Relaxed structures from a DFT study of the reaction O-AlH2(NMe3)* + NH3 → O-AlH(NH2)(NMe3)* + H2 (co-reactant's ligand exchange; following O-H* + AlH3(NMe3) → O-AlH2(NMe3)* + H2; the grafted Al is bonded to one O of the surface) on α-cristobalite SiO2(101) with 4.9 single silanols per nm²

They can include metastable forms, forms that only their symmetry keeps from distorting, and reference structures, such as a clean host or a free molecule. Many lattices were held, and may come from another functional. Learned potentials proposed many of the starting structures, and made any amorphous part.

A slab (1 Al, 3 C, 29 H, 2 N, 64 O and 32 Si atoms), relaxed in r2SCAN+rVV10 with the first 40 atoms held:
131
Lattice="12.8567 0 0 -2.0524 12.6918 0 0 0 25" pbc="T T F"
H 7.08 2.814 6
H 3.353 5.987 6
H -0.375 9.16 6
H 8.755 12.333 6
H 1.73 0.184 6.474
H 10.859 3.357 6.474
H 7.132 6.53 6.474
H 3.405 9.703 6.474
O 5.86 1.102 7.332
O 2.133 4.275 7.332
O 11.262 7.448 7.332
O 7.535 10.621 7.332
Si 6.589 2.542 7.355
Si 2.862 5.715 7.355
Si -0.866 8.888 7.355
Si 8.264 12.061 7.355
Si 2.254 0.295 7.843
O 9.267 0.518 7.774
Si 11.383 3.467 7.843
O 5.539 3.691 7.774
Si 7.656 6.64 7.843
O 1.812 6.864 7.774
Si 3.929 9.813 7.843
O 10.941 10.037 7.774
O 0 2.816 7.898
O 9.129 5.989 7.898
O 5.402 9.162 7.898
O 1.675 12.335 7.898
Si 5.232 0.017 8.345
O 2.383 1.84 8.29
Si 1.505 3.19 8.345
O 11.512 5.013 8.29
Si 10.634 6.363 8.345
O 7.785 8.186 8.29
Si 6.907 9.536 8.345
O 4.058 11.358 8.29
O 7.806 2.577 8.414
O 4.078 5.75 8.414
O 0.351 8.923 8.414
O 9.481 12.096 8.414
Si 10.773 11.238 8.844
Si 9.109 1.72 8.853
O 10.41 2.678 8.865
Si 5.379 4.892 8.853
O 6.681 5.85 8.866
Si 1.65 8.068 8.853
O 2.957 9.017 8.868
O -0.772 12.184 8.871
O 5.235 0.632 9.832
O 1.563 3.822 9.83
O 10.693 7.009 9.82
O 6.907 10.159 9.841
O 10.489 10.658 10.324
O 8.949 1.154 10.358
O 5.202 4.313 10.352
O 1.444 7.508 10.356
O 0.218 2.054 11.215
O 9.26 5.289 11.183
Si 4.653 0.375 11.314
Si 0.934 3.505 11.276
Si 10.035 6.709 11.253
O 5.532 8.505 11.338
Si 6.32 9.922 11.326
O 1.885 11.618 11.372
O -0.146 4.657 11.629
O 8.999 7.887 11.617
O 3.605 1.555 11.668
O 5.327 11.12 11.745
O -0.283 10.137 11.815
Si 11.101 10.784 11.812
Si 9.482 1.353 11.878
Si 5.707 4.502 11.88
Si 1.942 7.655 11.888
O 10.956 0.735 12.086
O 7.189 3.898 12.095
O 3.424 7.041 12.067
O 9.594 2.918 12.275
Si 8.732 4.279 12.341
O 5.813 6.064 12.282
O -1.612 12.325 12.279
O 5.881 0.5 12.352
Si 12.512 1.041 12.356
O 2.079 3.55 12.418
O 11.2 6.7 12.38
Si 4.952 7.425 12.398
O 2.029 9.186 12.4
O 7.531 9.917 12.402
Si 1.171 10.578 12.402
Si -0.354 5.812 12.742
Si 3.41 2.702 12.798
O 4.681 3.703 12.838
O 0.932 6.789 12.82
Si 8.824 9.019 12.762
O 10.131 9.973 12.832
Si 5.111 12.318 12.819
O 8.469 0.578 12.858
O -0.118 1.732 13.819
O 8.937 5.016 13.789
O 5.026 8.028 13.914
O 1.036 11.177 13.859
H 9.836 4.957 14.145
H 0.788 1.683 14.162
O -0.698 5.127 14.184
H 8.686 7.338 14.212
H 5.91 8.231 14.243
O 8.537 8.293 14.193
H -0.286 8.903 14.188
O 3.098 2.052 14.252
H -0.376 4.226 14.313
O 4.798 11.741 14.299
H 3.724 1.395 14.609
H 3.984 12.192 14.698
H -1.384 10.853 15.02
H 2.783 9.074 15.133
H 3.863 10.286 15.134
H 0.907 8.033 15.177
C -0.035 8.585 15.199
H 2.719 12.593 15.18
Al 1.6 11.337 15.503
H -0.817 7.897 15.552
N 3.03 9.932 15.624
C -1.212 10.487 16.033
N 0.071 9.759 16.076
H 10.816 9.824 16.313
H 3.328 9.664 16.558
H -1.166 11.333 16.72
H 1.033 12.011 16.84
H 1.222 8.698 17.485
C 0.318 9.313 17.452
H -0.518 8.708 17.827
H 0.452 10.187 18.092

A slab (1 Al, 3 C, 29 H, 2 N, 64 O and 32 Si atoms), relaxed in r2SCAN+rVV10 with the first 40 atoms held:
131
Lattice="12.8567 0 0 -2.0524 12.6918 0 0 0 25" pbc="T T F"
H 7.08 2.814 6
H 3.353 5.987 6
H -0.375 9.16 6
H 8.755 12.333 6
H 1.73 0.184 6.474
H 10.859 3.357 6.474
H 7.132 6.53 6.474
H 3.405 9.703 6.474
O 5.86 1.102 7.332
O 2.133 4.275 7.332
O 11.262 7.448 7.332
O 7.535 10.621 7.332
Si 6.589 2.542 7.355
Si 2.862 5.715 7.355
Si -0.866 8.888 7.355
Si 8.264 12.061 7.355
Si 2.254 0.295 7.843
O 9.267 0.518 7.774
Si 11.383 3.467 7.843
O 5.539 3.691 7.774
Si 7.656 6.64 7.843
O 1.812 6.864 7.774
Si 3.929 9.813 7.843
O 10.941 10.037 7.774
O 0 2.816 7.898
O 9.129 5.989 7.898
O 5.402 9.162 7.898
O 1.675 12.335 7.898
Si 5.232 0.017 8.345
O 2.383 1.84 8.29
Si 1.505 3.19 8.345
O 11.512 5.013 8.29
Si 10.634 6.363 8.345
O 7.785 8.186 8.29
Si 6.907 9.536 8.345
O 4.058 11.358 8.29
O 7.806 2.577 8.414
O 4.078 5.75 8.414
O 0.351 8.923 8.414
O 9.481 12.096 8.414
Si 10.774 11.239 8.841
Si 9.11 1.721 8.853
O 10.409 2.68 8.864
Si 5.378 4.892 8.855
O 6.682 5.847 8.867
Si 1.647 8.065 8.851
O 2.956 9.014 8.868
O -0.773 12.186 8.869
O 5.268 0.64 9.839
O 1.54 3.83 9.824
O 10.683 7.008 9.821
O 6.931 10.14 9.845
O 1.418 7.486 10.343
O 10.492 10.656 10.318
O 8.956 1.151 10.354
O 5.187 4.321 10.356
O 0.161 2.087 11.222
O 9.245 5.299 11.191
O 1.813 11.601 11.192
Si 4.642 0.33 11.297
Si 0.906 3.524 11.268
Si 10.02 6.718 11.255
O 5.517 8.482 11.313
Si 6.309 9.899 11.315
O -0.146 4.695 11.639
O 8.99 7.903 11.616
O 3.608 1.517 11.686
O 5.318 11.107 11.69
Si 11.077 10.805 11.812
Si 9.445 1.354 11.887
Si 5.683 4.5 11.889
Si 1.928 7.654 11.868
O -0.315 10.136 11.867
O 3.397 7.012 12.031
O 10.92 0.737 12.133
O 7.169 3.905 12.095
O 9.568 2.921 12.275
Si 8.712 4.285 12.345
O 5.772 6.056 12.314
O 2.038 9.202 12.315
Si 1.186 10.587 12.295
O -1.628 12.351 12.256
O 5.785 0.318 12.437
Si 12.479 1.06 12.364
O 2.076 3.551 12.381
O 11.18 6.718 12.385
Si 4.915 7.426 12.385
O 7.485 9.87 12.434
O 8.392 0.598 12.83
Si 3.387 2.687 12.782
O 4.67 3.671 12.841
Si -0.366 5.846 12.753
O 0.905 6.843 12.837
Si 8.817 9.019 12.778
O 10.089 10.024 12.832
Si 5.107 12.237 12.849
O 1.19 11.294 13.718
O -0.114 1.731 13.83
O 8.906 5.019 13.795
O 4.938 8.06 13.884
H 0.816 1.753 14.11
H 9.806 4.988 14.149
H 5.694 8.6 14.14
O 2.978 2.088 14.239
O -0.709 5.163 14.195
H 8.609 7.337 14.218
O 8.65 8.302 14.226
H -0.373 4.269 14.337
H -0.483 9.211 14.308
O 5.062 11.629 14.326
H 3.519 1.417 14.676
H 4.306 11.096 14.713
H 6.144 2.353 14.901
H -1.273 11.414 14.895
H 3.274 9.283 15.052
H 6.388 1.697 15.159
C -0.262 8.976 15.35
H 0.618 8.333 15.399
Al 1.632 11.158 15.374
N 3.117 10.138 15.577
H -1.124 8.455 15.781
C -1.163 11.141 15.946
N -0.002 10.231 16.098
H 1.637 12.552 16.158
H 10.778 10.645 16.286
H 3.6 10.053 16.462
H -0.991 12.044 16.534
C 0.199 9.916 17.528
H 1.027 9.212 17.624
H -0.709 9.47 17.949
H 0.438 10.833 18.071

A slab (1 Al, 3 C, 29 H, 2 N, 64 O and 32 Si atoms), relaxed in r2SCAN+rVV10 with the first 40 atoms held:
131
Lattice="12.8567 0 0 -2.0524 12.6918 0 0 0 25" pbc="T T F"
H 7.08 2.814 6
H 3.353 5.987 6
H -0.375 9.16 6
H 8.755 12.333 6
H 1.73 0.184 6.474
H 10.859 3.357 6.474
H 7.132 6.53 6.474
H 3.405 9.703 6.474
O 5.86 1.102 7.332
O 2.133 4.275 7.332
O 11.262 7.448 7.332
O 7.535 10.621 7.332
Si 6.589 2.542 7.355
Si 2.862 5.715 7.355
Si -0.866 8.888 7.355
Si 8.264 12.061 7.355
Si 2.254 0.295 7.843
O 9.267 0.518 7.774
Si 11.383 3.467 7.843
O 5.539 3.691 7.774
Si 7.656 6.64 7.843
O 1.812 6.864 7.774
Si 3.929 9.813 7.843
O 10.941 10.037 7.774
O 0 2.816 7.898
O 9.129 5.989 7.898
O 5.402 9.162 7.898
O 1.675 12.335 7.898
Si 5.232 0.017 8.345
O 2.383 1.84 8.29
Si 1.505 3.19 8.345
O 11.512 5.013 8.29
Si 10.634 6.363 8.345
O 7.785 8.186 8.29
Si 6.907 9.536 8.345
O 4.058 11.358 8.29
O 7.806 2.577 8.414
O 4.078 5.75 8.414
O 0.351 8.923 8.414
O 9.481 12.096 8.414
Si 1.646 8.064 8.844
Si 9.104 1.718 8.861
O 10.408 2.674 8.865
Si 5.378 4.893 8.854
O 6.682 5.849 8.866
O 2.955 9.012 8.868
Si 10.787 11.24 8.851
O -0.776 12.202 8.864
O 5.249 0.706 9.796
O 1.532 3.827 9.827
O 10.662 7.003 9.825
O 6.909 10.137 9.848
O 1.388 7.455 10.317
O 8.921 1.154 10.369
O 5.187 4.342 10.362
O 10.638 10.661 10.354
Si 4.584 0.433 11.237
O 0.039 2.176 11.227
O 9.199 5.33 11.226
O 1.78 11.69 11.163
Si 0.848 3.58 11.261
Si 9.986 6.745 11.259
Si 6.261 9.945 11.315
O 5.459 8.537 11.366
O 3.538 1.619 11.587
O -0.162 4.797 11.59
O 8.967 7.955 11.593
O 5.271 11.171 11.642
Si 1.903 7.673 11.831
Si 9.373 1.353 11.916
Si 5.645 4.542 11.903
Si -1.723 10.89 11.882
O 3.362 7.004 12.005
O 7.121 3.939 12.149
O 10.852 0.752 12.173
O 2.083 9.233 12.176
O -0.248 10.311 12.169
O 5.764 0.507 12.331
O 9.49 2.924 12.295
O 5.753 6.101 12.322
O -1.662 12.459 12.26
Si 12.402 1.136 12.376
O 1.988 3.58 12.411
Si 8.668 4.309 12.379
O 11.135 6.767 12.398
Si 4.862 7.444 12.406
O 7.46 9.95 12.422
Si 1.333 10.666 12.354
Si 3.327 2.731 12.747
Si -0.393 5.911 12.742
Si 8.806 9.093 12.731
O 4.592 3.736 12.831
O 0.865 6.926 12.831
O 10.068 10.098 12.816
Si 4.972 12.292 12.795
O 8.336 0.569 12.876
O 1.756 11.314 13.74
O -0.201 1.824 13.838
O 8.893 5.036 13.827
O 4.956 8.016 13.929
H 0.718 1.791 14.144
O 2.989 2.027 14.176
H 9.803 5.014 14.157
O -0.719 5.181 14.164
H 8.617 7.442 14.229
O 8.609 8.408 14.198
O 4.608 11.588 14.186
H -0.386 4.282 14.279
H 4.231 8.582 14.305
H 3.554 1.303 14.476
H 0.259 9.285 14.706
H 6.15 9.123 14.833
H 5.675 10.76 14.844
Al 2.954 11.11 15.03
H 7.333 10.244 15.166
H 3.532 9.572 15.261
N 6.351 10.023 15.302
H -0.186 11.515 15.37
H 1.508 8.332 15.533
C 0.705 9.057 15.675
H 2.97 12.309 16.107
H -0.067 8.617 16.322
H 6.143 9.938 16.292
N 1.253 10.284 16.268
C 0.2 11.301 16.368
H 0.625 12.215 16.787
H -0.622 10.953 17.011
H 2.569 9.236 17.514
C 1.786 9.993 17.6
H 2.216 10.905 18.019
H 1 9.619 18.271

A slab (1 Al, 3 C, 29 H, 2 N, 64 O and 32 Si atoms), relaxed in r2SCAN+rVV10 with the first 40 atoms held:
131
Lattice="12.8567 0 0 -2.0524 12.6918 0 0 0 25" pbc="T T F"
H 7.08 2.814 6
H 3.353 5.987 6
H -0.375 9.16 6
H 8.755 12.333 6
H 1.73 0.184 6.474
H 10.859 3.357 6.474
H 7.132 6.53 6.474
H 3.405 9.703 6.474
O 5.86 1.102 7.332
O 2.133 4.275 7.332
O 11.262 7.448 7.332
O 7.535 10.621 7.332
Si 6.589 2.542 7.355
Si 2.862 5.715 7.355
Si -0.866 8.888 7.355
Si 8.264 12.061 7.355
Si 2.254 0.295 7.843
O 9.267 0.518 7.774
Si 11.383 3.467 7.843
O 5.539 3.691 7.774
Si 7.656 6.64 7.843
O 1.812 6.864 7.774
Si 3.929 9.813 7.843
O 10.941 10.037 7.774
O 0 2.816 7.898
O 9.129 5.989 7.898
O 5.402 9.162 7.898
O 1.675 12.335 7.898
Si 5.232 0.017 8.345
O 2.383 1.84 8.29
Si 1.505 3.19 8.345
O 11.512 5.013 8.29
Si 10.634 6.363 8.345
O 7.785 8.186 8.29
Si 6.907 9.536 8.345
O 4.058 11.358 8.29
O 7.806 2.577 8.414
O 4.078 5.75 8.414
O 0.351 8.923 8.414
O 9.481 12.096 8.414
Si 5.379 4.89 8.845
Si 9.106 1.719 8.858
O 10.407 2.676 8.864
O 6.678 5.852 8.864
Si 1.652 8.062 8.85
O 2.953 9.02 8.865
Si 10.785 11.239 8.854
O -0.776 12.2 8.865
O 5.224 0.706 9.798
O 1.522 3.838 9.822
O 10.659 7.018 9.819
O 6.877 10.187 9.83
O 5.202 4.275 10.326
O 1.468 7.434 10.327
O 8.936 1.149 10.365
O 10.623 10.658 10.355
Si 4.542 0.498 11.242
O 9.172 5.386 11.231
O 1.722 11.767 11.233
O 0.04 2.216 11.257
Si 0.841 3.626 11.262
Si 9.974 6.792 11.255
O 5.416 8.606 11.326
Si 6.227 10.007 11.298
O 3.53 1.714 11.577
O -0.17 4.85 11.572
O 8.965 8.013 11.58
O 5.24 11.228 11.676
Si 9.396 1.392 11.903
Si 5.671 4.545 11.85
Si 1.936 7.712 11.854
Si -1.742 10.894 11.885
O 7.135 3.936 12.149
O 5.807 6.129 12.123
O 2.077 9.287 12.113
O 10.861 0.779 12.198
O 9.528 2.968 12.24
O 3.393 7.08 12.156
O -0.276 10.305 12.181
O -1.666 12.469 12.236
O 5.736 0.584 12.327
Si 12.417 1.153 12.391
O 1.983 3.659 12.408
Si 8.679 4.334 12.369
O 11.122 6.814 12.397
Si 4.94 7.466 12.378
O 7.436 10.021 12.383
Si 1.3 10.683 12.38
Si -0.396 5.963 12.728
Si 8.754 9.149 12.713
Si 3.329 2.821 12.753
O 4.599 3.825 12.819
O 0.86 6.976 12.824
O 10.043 10.117 12.832
Si 4.958 12.397 12.772
O 8.328 0.648 12.869
O 8.92 5.019 13.832
O 1.685 11.251 13.803
O -0.159 1.804 13.863
O 5.218 7.974 13.903
H 0.774 1.819 14.128
O -0.737 5.232 14.148
H 6.156 7.935 14.139
O 8.394 8.438 14.148
O 3.011 2.139 14.185
H 9.834 4.98 14.15
O 4.518 11.785 14.216
H -0.321 4.378 14.314
H 8.804 7.582 14.324
H 3.69 1.562 14.614
H 5.221 11.186 14.77
H -0.435 12.137 14.918
H 6.933 9.948 15.206
Al 2.664 11.724 15.174
H 4.684 0.642 15.403
H 0.173 9.841 15.357
N 6.062 10.296 15.599
H 5.437 9.507 15.733
C -0.227 12.354 15.966
H 2.108 0.711 16.062
H 3.358 10.68 16.183
C 0.465 10.094 16.377
N 0.882 11.505 16.426
H 6.254 10.702 16.508
H -1.131 12.171 16.563
H 1.303 9.461 16.673
H -0.383 9.918 17.052
H 3.631 0.209 17.829
C 1.238 11.863 17.805
H 2.048 11.216 18.144
H 0.375 11.751 18.475

A slab (1 Al, 3 C, 29 H, 2 N, 64 O and 32 Si atoms), relaxed in r2SCAN+rVV10 with the first 40 atoms held:
131
Lattice="12.8567 0 0 -2.0524 12.6918 0 0 0 25" pbc="T T F"
H 7.08 2.814 6
H 3.353 5.987 6
H -0.375 9.16 6
H 8.755 12.333 6
H 1.73 0.184 6.474
H 10.859 3.357 6.474
H 7.132 6.53 6.474
H 3.405 9.703 6.474
O 5.86 1.102 7.332
O 2.133 4.275 7.332
O 11.262 7.448 7.332
O 7.535 10.621 7.332
Si 6.589 2.542 7.355
Si 2.862 5.715 7.355
Si -0.866 8.888 7.355
Si 8.264 12.061 7.355
Si 2.254 0.295 7.843
O 9.267 0.518 7.774
Si 11.383 3.467 7.843
O 5.539 3.691 7.774
Si 7.656 6.64 7.843
O 1.812 6.864 7.774
Si 3.929 9.813 7.843
O 10.941 10.037 7.774
O 0 2.816 7.898
O 9.129 5.989 7.898
O 5.402 9.162 7.898
O 1.675 12.335 7.898
Si 5.232 0.017 8.345
O 2.383 1.84 8.29
Si 1.505 3.19 8.345
O 11.512 5.013 8.29
Si 10.634 6.363 8.345
O 7.785 8.186 8.29
Si 6.907 9.536 8.345
O 4.058 11.358 8.29
O 7.806 2.577 8.414
O 4.078 5.75 8.414
O 0.351 8.923 8.414
O 9.481 12.096 8.414
Si 10.778 11.239 8.838
Si 9.107 1.72 8.851
O 10.41 2.674 8.866
Si 5.381 4.896 8.85
O 6.683 5.851 8.865
Si 1.646 8.065 8.854
O 2.956 9.013 8.866
O -0.774 12.192 8.868
O 1.543 3.808 9.835
O 10.673 7.014 9.819
O 6.977 10.152 9.831
O 5.219 0.602 9.861
O 1.413 7.494 10.346
O 10.531 10.638 10.309
O 8.914 1.151 10.351
O 5.209 4.343 10.357
O 9.297 5.27 11.199
O 5.485 8.507 11.233
O 0.144 2.11 11.273
Si 0.916 3.534 11.292
Si 10.029 6.713 11.26
Si 6.325 9.892 11.277
Si 4.632 0.357 11.353
O 1.798 11.638 11.398
O -0.129 4.718 11.638
O 8.962 7.866 11.63
O 5.324 11.115 11.593
O 3.636 1.571 11.749
Si 11.098 10.783 11.809
Si 9.45 1.329 11.87
Si 5.714 4.552 11.881
Si 1.934 7.662 11.87
O -0.301 10.121 11.927
O 10.92 0.687 12.037
O 3.408 7.002 11.991
O 7.189 3.936 12.099
O -1.618 12.339 12.245
O 9.566 2.885 12.288
O 5.812 6.113 12.305
Si 4.918 7.459 12.321
O 2.067 9.199 12.328
O 5.847 0.38 12.434
Si 12.464 1.029 12.354
O 2.078 3.562 12.412
Si 8.742 4.272 12.356
O 11.198 6.742 12.379
O 7.467 9.855 12.42
Si 1.18 10.561 12.459
O 8.428 0.547 12.844
Si 3.425 2.763 12.832
O 4.679 3.781 12.839
Si -0.355 5.866 12.757
O 0.928 6.843 12.846
Si 8.803 9.006 12.774
O 10.061 10.021 12.786
Si 5.128 12.216 12.759
O -0.183 1.668 13.841
O 8.938 4.994 13.807
O 5.044 8.245 13.752
O 1.153 11.121 13.932
H 9.847 5.007 14.144
O -0.728 5.178 14.19
O 8.697 8.332 14.244
H 5.005 10.492 14.168
O 4.966 11.458 14.193
H 8.548 7.379 14.265
O 3.332 2.252 14.358
H -0.299 4.339 14.394
H -0.791 9.303 14.398
H 0.348 1.157 14.467
H 4.882 7.746 14.556
H 10.896 11.49 14.561
H 2.728 1.551 14.688
H 4.734 0.956 15.033
H 3.513 12.233 15.237
C -0.75 9.229 15.484
N 4.782 0.1 15.585
H 2.124 0.36 15.629
C 10.806 11.259 15.619
Al 1.003 11.665 15.591
H 11.272 8.603 15.823
H 0.198 8.771 15.777
H 9.921 10.627 15.765
N -0.834 10.575 16.082
H 10.685 12.188 16.181
H 5.009 0.367 16.538
H 1.663 10.785 16.773
C -0.91 10.44 17.546
H 11.015 9.934 17.832
H -0.053 9.871 17.903
H -0.886 11.432 18.004

A slab (1 Al, 3 C, 29 H, 2 N, 64 O and 32 Si atoms), relaxed in r2SCAN+rVV10 with the first 40 atoms held:
131
Lattice="12.8567 0 0 -2.0524 12.6918 0 0 0 25" pbc="T T F"
H 7.08 2.814 6
H 3.353 5.987 6
H -0.375 9.16 6
H 8.755 12.333 6
H 1.73 0.184 6.474
H 10.859 3.357 6.474
H 7.132 6.53 6.474
H 3.405 9.703 6.474
O 5.86 1.102 7.332
O 2.133 4.275 7.332
O 11.262 7.448 7.332
O 7.535 10.621 7.332
Si 6.589 2.542 7.355
Si 2.862 5.715 7.355
Si -0.866 8.888 7.355
Si 8.264 12.061 7.355
Si 2.254 0.294 7.843
O 9.266 0.518 7.774
Si 11.383 3.467 7.843
O 5.539 3.691 7.774
Si 7.656 6.64 7.843
O 1.812 6.864 7.774
Si 3.929 9.813 7.843
O 10.942 10.037 7.774
O 0 2.816 7.898
O 9.129 5.989 7.898
O 5.402 9.162 7.898
O 1.675 12.335 7.898
Si 5.232 0.017 8.345
O 2.383 1.84 8.29
Si 1.505 3.19 8.345
O 11.512 5.013 8.29
Si 10.634 6.363 8.345
O 7.785 8.186 8.29
Si 6.907 9.536 8.345
O 4.058 11.358 8.29
O 7.806 2.577 8.414
O 4.078 5.75 8.414
O 0.351 8.923 8.414
O 9.48 12.096 8.414
Si 1.644 8.063 8.842
Si 9.106 1.718 8.86
O 10.408 2.675 8.866
Si 5.38 4.895 8.854
O 6.681 5.852 8.865
O 2.955 9.01 8.87
Si 10.787 11.239 8.855
O -0.776 12.202 8.865
O 5.23 0.692 9.802
O 1.542 3.819 9.832
O 10.662 7.013 9.821
O 6.91 10.155 9.841
O 1.369 7.447 10.307
O 8.93 1.153 10.368
O 5.201 4.352 10.365
O 10.645 10.654 10.357
O 0.072 2.151 11.233
O 9.218 5.33 11.221
O 1.794 11.685 11.236
Si 4.58 0.437 11.254
Si 0.869 3.562 11.27
Si 9.998 6.748 11.259
O 5.459 8.547 11.332
Si 6.261 9.957 11.306
O 3.545 1.63 11.603
O -0.156 4.771 11.593
O 8.972 7.947 11.609
O 5.272 11.178 11.652
Si 1.908 7.646 11.814
Si 9.396 1.357 11.91
Si 5.665 4.557 11.904
O 3.373 6.977 11.943
Si -1.712 10.864 11.889
O 10.871 0.749 12.167
O 7.14 3.955 12.154
O 2.102 9.2 12.173
O -0.24 10.277 12.175
O 5.783 0.538 12.322
O 9.511 2.927 12.287
O 5.773 6.12 12.324
O -1.649 12.432 12.272
Si 12.426 1.115 12.38
O 2 3.569 12.429
Si 8.691 4.313 12.378
O 11.157 6.766 12.388
Si 4.858 7.447 12.361
O 7.459 9.957 12.41
Si 1.342 10.625 12.396
Si -0.383 5.892 12.738
Si 8.793 9.092 12.737
Si 3.354 2.741 12.773
O 4.61 3.76 12.83
O 0.89 6.89 12.827
O 10.07 10.078 12.821
Si 4.984 12.321 12.786
O 8.358 0.578 12.874
O -0.182 1.796 13.847
O 8.928 5.035 13.826
O 1.743 11.194 13.814
O 4.901 8.054 13.882
H 9.842 5.013 14.146
H 4.168 8.631 14.139
H 0.738 1.773 14.151
O 3.066 2.056 14.213
O -0.734 5.167 14.157
H 8.621 7.448 14.243
O 8.532 8.409 14.199
O 4.594 11.638 14.185
H -0.38 4.278 14.288
H 3.748 1.477 14.614
H 6.494 9.281 14.796
H 5.588 10.788 14.822
Al 2.904 11.543 15.099
H -0.214 12.073 15.187
H 0.29 9.736 15.409
N 6.279 10.103 15.368
H 4.873 0.432 15.503
H 7.147 10.564 15.623
H 3.514 10.269 15.946
H 5.773 9.803 16.199
C 0.099 12.21 16.223
H 2.511 0.54 16.352
C 0.687 9.894 16.413
N 1.185 11.27 16.525
H 1.512 9.2 16.581
H -0.76 12.045 16.89
H -0.106 9.703 17.15
C 1.682 11.507 17.882
H 2.071 12.525 17.947
H 2.49 10.804 18.093
H 0.885 11.375 18.627

A slab (1 Al, 3 C, 27 H, 2 N, 64 O and 32 Si atoms), relaxed in r2SCAN+rVV10 with the first 40 atoms held:
129
Lattice="12.8567 0 0 -2.0524 12.6918 0 0 0 25" pbc="T T F"
H 7.08 2.814 6
H 3.353 5.987 6
H -0.375 9.16 6
H 8.755 12.333 6
H 1.73 0.184 6.474
H 10.859 3.357 6.474
H 7.132 6.53 6.474
H 3.405 9.703 6.474
O 5.86 1.102 7.332
O 2.133 4.275 7.332
O 11.262 7.448 7.332
O 7.535 10.621 7.332
Si 6.589 2.542 7.355
Si 2.862 5.715 7.355
Si -0.866 8.888 7.355
Si 8.264 12.061 7.355
Si 2.254 0.295 7.843
O 9.267 0.518 7.774
Si 11.383 3.467 7.843
O 5.539 3.691 7.774
Si 7.656 6.64 7.843
O 1.812 6.864 7.774
Si 3.929 9.813 7.843
O 10.941 10.037 7.774
O 0 2.816 7.898
O 9.129 5.989 7.898
O 5.402 9.162 7.898
O 1.675 12.335 7.898
Si 5.232 0.017 8.345
O 2.383 1.84 8.29
Si 1.505 3.19 8.345
O 11.512 5.013 8.29
Si 10.634 6.363 8.345
O 7.785 8.186 8.29
Si 6.907 9.536 8.345
O 4.058 11.358 8.29
O 7.806 2.577 8.414
O 4.078 5.75 8.414
O 0.351 8.923 8.414
O 9.481 12.096 8.414
Si 10.772 11.237 8.848
Si 9.109 1.721 8.853
O 10.409 2.678 8.864
Si 5.378 4.892 8.854
O 6.681 5.848 8.865
Si 1.651 8.066 8.853
O 2.955 9.019 8.867
O -0.773 12.184 8.869
O 5.244 0.637 9.84
O 1.538 3.829 9.823
O 10.683 7.007 9.821
O 6.939 10.172 9.826
O 10.486 10.662 10.329
O 8.943 1.154 10.357
O 5.189 4.328 10.358
O 1.462 7.486 10.352
O 0.153 2.101 11.235
O 9.235 5.303 11.193
O 5.489 8.495 11.231
Si 4.607 0.384 11.306
Si 0.9 3.54 11.271
Si 10.01 6.725 11.251
Si 6.282 9.909 11.268
O 1.769 11.659 11.268
O -0.152 4.724 11.613
O 8.971 7.91 11.593
O 5.27 11.111 11.624
O 3.606 1.594 11.681
Si 11.047 10.806 11.838
Si 9.436 1.358 11.889
Si 5.674 4.523 11.892
Si 1.928 7.689 11.888
O -0.344 10.143 11.893
O 10.909 0.751 12.135
O 7.157 3.924 12.115
O 3.408 7.093 12.14
O 9.541 2.922 12.289
O 5.789 6.09 12.287
O 2.02 9.242 12.311
Si 1.143 10.613 12.344
O -1.657 12.356 12.273
O 5.792 0.39 12.414
Si 12.47 1.074 12.379
O 2.06 3.594 12.389
Si 8.702 4.296 12.352
O 11.161 6.728 12.39
Si 4.955 7.468 12.371
O 7.446 9.907 12.394
Si -0.374 5.861 12.742
Si 8.758 9.028 12.746
O 8.382 0.576 12.829
Si 3.37 2.733 12.82
O 0.89 6.871 12.833
O 10.042 10.009 12.834
Si 5.078 12.248 12.765
O 4.649 3.736 12.855
O -0.141 1.767 13.835
O 8.92 5.035 13.798
O 5.167 8.18 13.833
O 1.158 11.242 13.793
H 9.822 4.979 14.146
H 6.083 8.176 14.15
H 0.766 1.716 14.18
O -0.706 5.157 14.177
H 8.668 7.346 14.209
O 8.421 8.28 14.157
H 4.948 10.578 14.217
O 4.901 11.542 14.223
O 3.004 2.116 14.258
H -0.366 4.262 14.305
H 3.609 1.487 14.781
H 0.451 8.822 14.824
H 2.781 9.353 14.792
H 5.269 0.129 15.407
Al 1.011 11.718 15.433
N 4.333 0.294 15.765
C 0.408 8.969 15.903
C 2.773 9.462 15.876
H -0.425 12.033 16.038
H -0.578 9.35 16.177
H 3.533 10.188 16.172
H 2.99 8.492 16.337
N 1.444 9.95 16.308
H 0.585 8.008 16.401
H 4.413 0.763 16.659
C 1.423 10.112 17.776
H 0.441 10.478 18.082
H 2.184 10.837 18.069
H 1.626 9.153 18.266
